We ran HISS on interstitial-type O defect near the interface of an orthorhombic HfO₂(100) layer on non-crystalline SiO₂ (6.2 Å inside a-SiO₂ from interface 2, Si coordination number 2 (q = 0) and 2 (q = -2)) (remark: one site in one model; a metastable level in HSE06; the defect moves or rebonds away from this site; its depth differs with its charge; the same calculation in HSE06 missed its lab check) and found that its trap level E_t(0/-1) referenced to E_V of orthorhombic HfO₂ is 3.85 eV and its trap level E_t(-1/-2) referenced to E_V of orthorhombic HfO₂ is 3.22 eV.